Simulation summary

Formula	Space group	System	Method	Remark	Result
HF-adsorbed rutile TiO₂(110) (surface density 3.5 HF nm⁻², no preadsorbed species)	-	removal of one surface atom as TiF4(g), 1.15 nm² surface cell	rev-vdW-DF2//r2SCAN+rVV10	not checked against measurements; a rebuilt layer, which a real surface needn't reach; an upper bound; sensitive to the slab's thickness	removal energy at the easiest site found, with any ligands taken from the surface 4.22 eV
GB diffusion of Cr in fcc Au, Σ9 (221)[1-10] symmetric tilt boundary	-	-	RPBE	the same calculation in r2SCAN missed its lab check	activation energy for diffusion along [1-10] (including any defect formation energy) 0.84 eV; activation energy for diffusion along [11-4] (including any defect formation energy) 0.91 eV
CH₂CHC adsorbate on an ε-TaN(10-11) slab with N termination	-	-	rev-vdW-DF2	-	shortest C–Ta bond length between adsorbate and surface 2.15 angstrom; maximum C-C bond length within the adsorbate 1.50 angstrom; d_C–H of the adsorbed species 1.10 angstrom
Sn_Rh defect 4.0 Å below the Rh(110) surface	-	-	rev-vdW-DF2	-	vertical position of Sn above the clean surface's outermost atoms -3.87 angstrom; Δr(Sn) relative to the lattice site 0.08 angstrom; distance between Sn and the closest Rh atom 2.72 angstrom; AIM atomic charge q_Sn 0.87 e; maximum host-atom displacement 0.10 angstrom
Cu	Fm-3m, no. 225	randomly placed Si atoms on Cu sites, 12.0 for every 100 atomic sites of the perfect crystal	DFT (PBEsol)	-	shortest Si–Si distance 2.57 angstrom; shortest Si–Cu distance 2.39 angstrom; shortest Cu–Cu distance 2.47 angstrom
Si(001)-(2×1):H surface (termination intact outside the sites involved)	-	band of the symmetric B-H stretch of BH2 bonded to two Si (one mode per cell) at the reacting site after the step B2H6(g) → BH3* + BH3(g) (at the two atoms of one dimer (bare Si and bare Si)), cell area 2.4 nm²	DFT (PBEsol)	the product may have lower forms	harmonic frequency ω 2455 1/cm
α-quartz SiO2	P3221	interstitial Au, charge +2, spin 1/2, about C2 symmetry, nucleus: Si with 4 O at 1.57 to 1.70 Å, 2.91 Å from the atom with the most spin, mean of 2 alike	HSE06 hybrid DFT	-	local spin population from Voronoi analysis 0.000 electrons; d-projected spin magnetization within the atom's PAW sphere -0.001 electrons
interstitial H near the interface of SiO2 on Si(110)	-	3.4 Å into the Si from interface 2, bonded to 2 Si at charge +1, bonded to 1 Si at charge -1, Fermi level at the VBM of Si, against H2 molecules	HSE06 hybrid DFT	one site in one model; its depth differs with its charge; not checked against measurements	E_form(q = +1) 0.65 eV; E_form(q = -1) 2.44 eV